Calculated properties

1. GeSi₁₄Sn (No. 8): r²SCAN density 2.884 g/cm³, mean distance to the nearest neighbour 2.364 Å, lattice constant a 25.61 Å, lattice constant b 3.902 Å, lattice constant c 6.764 Å, β of the conventional cell 95.08 °
2. AsI₆P (No. 146): PBE+D3(BJ) (remark: doubtful) density 5.112 g/cm³, mean distance to the nearest neighbour 2.755 Å, lattice constant c 19.85 Å, mean distance from P to its 3 nearest neighbours 2.712 Å, mean distance from As to its 3 nearest neighbours 2.798 Å
3. CN₂Nb₄Si (No. 139): r²SCAN density 7.360 g/cm³, mean distance to the nearest neighbour 2.261 Å, lattice constant a 4.629 Å, lattice constant c 9.260 Å, mean distance from C to its 6 nearest neighbours 2.267 Å, mean distance from Si to its 6 nearest neighbours 2.363 Å
4. zirconium tungsten oxide Zr₃WO₈ (No. 1): PBEsol density 7.171 g/cm³, mean distance to the nearest neighbour 2.053 Å, lattice constant a 5.071 Å, lattice constant b 5.147 Å, lattice constant c 5.290 Å, mean distance from Zr to its 7 nearest neighbours 2.152 Å
5. yttrium indium aluminum nitride YInAlN₃ (No. 8): PBE density 5.153 g/cm³, mean distance to the nearest neighbour 2.030 Å, lattice constant a 6.048 Å, lattice constant b 10.51 Å, lattice constant c 5.531 Å, β of the conventional cell 90.16 °
6. NaO₂STa (No. 123): LDA density 6.018 g/cm³, mean distance to the nearest neighbour 2.204 Å, mean distance from O to its 2 nearest neighbours 1.941 Å, mean distance from S to its 2 nearest neighbours 2.454 Å
7. indium aluminum gallium nitride InAl₃Ga₂N₆ (No. 8): PBE density 4.900 g/cm³, mean distance to the nearest neighbour 1.933 Å, lattice constant a 11.92 Å, lattice constant b 3.222 Å, lattice constant c 7.658 Å, β of the conventional cell 104.9 °
8. Cd₂Mg₂S₃Te (No. 6): PBEsol density 3.987 g/cm³, mean distance to the nearest neighbour 2.500 Å, lattice constant a 6.808 Å, lattice constant b 4.205 Å, lattice constant c 7.234 Å, β of the conventional cell 90.08 °